First-principles data

chalcopyrite cadmium silicon arsenide / r2SCAN meta-GGA / volume: 23.9 Å³ per atom
orthorhombic TaRh$_2$B$_4$ in Immm, No. 71, +0.75% [001] uniaxial strain / r2SCAN+D3(BJ)+SOC / volume: 9.4 Å³ per atom
trigonal La$_3$LuO$_6$ in P3m1, No. 156, +3.6% [0001] uniaxial strain / r2SCAN+D3(BJ) / ε$_s$: 24.7
orthorhombic BiSbS$_2$F$_2$ in Pmn2$_1$, No. 31 / HSE06+D3(BJ) / volume: 18.0 Å³ per atom
SrRhZn in P-6m2 / HSEsol (remark: without LO-TO splitting) / top zone-centre optical mode: 229 cm⁻¹
tetragonal NaAlTe$_2$ in I4/mcm, No. 140 / HSE06 hybrid DFT / theoretical band gap: 2.05 eV
trigonal In$_2$Ga$_2$Sb$_3$As in P3m1, No. 156, (0001) in-plane biaxial strain of -1.5% / r2SCAN meta-GGA / length of lattice vector a: 4.331 Å / c lattice constant: 14.67 Å / D$_{calc}$: 5.641 g cm⁻³ / average nearest-neighbor distance: 2.650 Å / minimum first-shell distance around Sb: 2.648 Å / largest Sb–ligand distance in the first coordination shell: 2.826 Å
orthorhombic Ti$_2$RuAl in Immm, No. 71 / MACE-MPA-0 (machine-learned potential) / frequency of the lowest Γ-point optical mode (negative values denote imaginary frequencies): 160.7 cm⁻¹
rhombohedral K$_2$BaMo$_2$O$_8$ in R$\bar{3}$m, No. 166 / DFT (PBEsol) / E$_f$: -2.35 eV per atom
InMnVBr6 in P312 / DFT-LDA / E$_f$: -1.08 eV per atom
tetragonal MnRh$_2$Al$_3$ in P4/mmm, No. 123, +1.5% equibiaxial strain in (001), other strain components zero / optB88-vdW / net magnetization: 0.37 μB per atom
tetragonal ScCu$_2$NiB in P4/mmm, No. 123 / HSEsol / volume: 12.2 Å³ per atom